Calculated properties

compound; symmetry; theory; shear modulus μ [GPa]; Young modulus [GPa]
BeNiCoSi; #4; r2SCAN; 117; 293
Zr3Be2Si2Sb2; P-3m1; r2SCAN; 86; 205
Sn6Sb4OTe; Cm; r2SCAN; 12; 33
AgK7Si4O12; #6; r2SCAN; 22; 59
Mg3LaSb3; #148; r2SCAN+rVV10; 27; 66
TaIr3Pd2; P-3m1; r2SCAN; 137; 353
GaFe10B3; #225; r2SCAN; 74; 196
Ir2CoW; #63; r2SCAN; 157; 405
CaY6ZrON7; P4/mmm; r2SCAN+rVV10; 129; 310
Al3Ni4Si2; #166; r2SCAN; 72; 188
BeCs2I4; #62; r2SCAN+rVV10; 7; 17
Fe12GeSi8Te3; P4mm; r2SCAN; 33; 81